{"formula": "polar orthorhombic (Pca21) ZrO2", "case": "clamped to the polar phase's (111) plane at -1% biaxial strain, in its own lowest orientation", "xc": "HSE06 on r2SCAN+rVV10 geometries", "remark": "not checked against measurements", "calculated band gap E_g [eV]": 5.5}
{"formula": "α-PbO2-type TiO2 with 1 Zr substituted for Ti per 16 formula units", "case": "sp. gr. C2, zero external stress", "xc": "HSE06 on r2SCAN+rVV10 geometries", "remark": "not checked against measurements; the α-PbO2-type cell's phonons weren't tested", "calculated band gap E_g [eV]": 4.3}
{"formula": "non-polar orthorhombic (Pbcn) Hf0.5Zr0.5O2 with V on 6.25% of the cation sites and N on 3.12% of the anion sites", "case": "stress-free, one quasi-random Hf15Zr15V2O62N2 cell", "xc": "HSE06 on r2SCAN+rVV10 geometries", "remark": "not checked against measurements", "calculated band gap E_g (counting any defect levels) [eV]": 4.0}
{"formula": "B-doped wurtzite Al0.67Sc0.33N with B on 12.5% of cation sites", "case": "fully relaxed, single Al26Sc16B6N48 SQS", "xc": "HSE06", "remark": "this method missed its lab check", "calculated band gap E_g (counting any defect levels) [eV]": 3.5}
{"formula": "Ba2HfO4 member of the Ruddlesden-Popper homologous series", "case": "epitaxial (001) film, -2% in-plane biaxial strain, I4/mmm symmetry", "xc": "DD-PBE0 on r2SCAN+rVV10 geometries", "remark": "not checked against measurements", "calculated band gap E_g [eV]": 5.3}
{"formula": "Sn-doped rutile TiO2 (1 Sn replacing Ti in 8 formula units)", "case": "(001) film at -2% biaxial strain, space group Immm", "xc": "HSE06 on r2SCAN+rVV10 geometries", "remark": "not checked against measurements; functionals give different space groups", "calculated band gap E_g [eV]": 3.6}
{"formula": "Ge-substituted ZrO2 (monoclinic, P21/c) with a Ge cation fraction of 6.25%", "case": "coherent with the (001) plane of the polar phase at -3% biaxial strain, in its own most stable orientation, one SQS supercell (Zr30Ge2O64)", "xc": "r2SCAN", "remark": "not checked against measurements", "calculated band gap E_g (counting any defect levels) [eV]": 4.0}
{"formula": "t-Hf0.5Zr0.5O2:Ho (P42/nmc) with 6.25% Ho on the cation sublattice and 1.56% charge-compensating V_O on the O sublattice", "case": "fully relaxed, single Hf15Zr15Ho2O63 SQS", "xc": "r2SCAN+rVV10", "remark": "not checked against measurements; 4f levels left out", "calculated band gap E_g (counting any defect levels) [eV]": 4.7}